First-principles data

Calculations on Ga on Ge's site in pyrite-type GeN2 (Pa-3) with the study of a defect (r2SCAN, against HSE06's band edges) yield a formation energy of the dopant with the Fermi level at midgap of -0.31 eV. Calculations on substitutional beryllium on the aluminum site in Al8SbAs7 (#216) with the study of a defect (r2SCAN, against HSE06's band edges) yield a formation energy of the dopant with the Fermi level at midgap of 0.33 eV. Calculations on substitutional zinc on the gallium site in Ga3AlN4 (#6) with the study of a defect (r2SCAN, against HSE06's band edges, with one trapped carrier's self-interaction removed) yield a formation energy of the dopant with the Fermi level at midgap of 1.45 eV. Calculations on substitutional lithium on the magnesium site in Mg2ZnS3 (#9) with the study of a defect (r2SCAN, against HSE06's band edges, with one trapped carrier's self-interaction removed) yield a formation energy of the dopant with the Fermi level at midgap of 0.06 eV.